Computed values

r2SCAN meta-GGA gives Ni at the coincidence interface of Rh(111) with O-terminated α-quartz SiO2(0001) (most stable site, one solute atom per 0.81 nm², matched at 13:4 surface cells, rotated by 13.9°, SiO2 strained by -1.5% and -1.5%) (remark: an idealized interface, with no sites tried inside the SiO2) a shortest Ni-Rh distance from the solute of 2.42 Å and a Bader charge of the Ni solute of 1.06 e.